Computed values

gas-phase ion-pair formation e⁻ + SnCpCl3 → SnCl3⁻ + Cp⁺ + e⁻ by r²SCAN-D4//ωB97X-D3(BJ) (remark: not checked against measurements) → thermochemical threshold at 0 K 6.20 eV
dissociative ionization of gas-phase MnH(CO)5 by electron impact to give Mn(CO)5⁺ + H + 2e⁻ by ωB97M-V//ωB97X-D3(BJ) (remark: not checked against measurements) → thermochemical threshold at 0 K 9.96 eV